Simulation summary

Formula & Space group & System & Functional & Result & observed \\
\hline
WSSe & P3m1 & +2.4% biaxial strain in the (0001) plane, other dimensions held & rev-vdW-DF2 & hole mass (harmonic mean over directions) 0.825 m_e; energy relative to the unstrained cell 17.41 meV/atom; mean in-plane stress, positive in tension 5.687 GPa & - \\
ordered In$_{0.625}$Al$_{0.375}$N & P1 & - & HSE06@PBE & calculated smallest direct gap 1.840 eV & - \\
boron nitride (BN) & F$\bar{4}$3m & +1.5% [111] uniaxial strain & PBE+D4 & calculated band gap 4.42 eV & unstrained BN (zincblende, F-43m): band gap = 6.4 eV (300 K, indirect) \\
NbCrPb & P$\bar{6}$2m & - & r²SCAN+rVV10 & magnetic moment 0.79 μB/atom & - \\